Computed values

Task: estimate the r²SCAN on HSE06 geometries result for the P(Ge)–Y(Ge) center in alpha-quartz germanium dioxide (charge +1, spin 1/2, about C1 symmetry) (remark: a lower, rearranged state exists).
Answer: combined contribution of all germanium atoms to the net spin magnetisation -0.01 electrons, combined contribution of all oxygen atoms to the net spin magnetisation 1.02 electrons, combined contribution of all phosphorus atoms to the net spin magnetisation 0.00 electrons and combined contribution of all yttrium atoms to the net spin magnetisation -0.01 electrons